Task: estimate the r²SCAN result for Ni5Cu6Zn (space group Cmmm, orthorhombic).
Answer: average volume per atom 11.1 Å^3/atom

Q: What does r²SCAN give for Ba8AuGa2 (space group C2/m, monoclinic)?
A: The B0 is 15 GPa.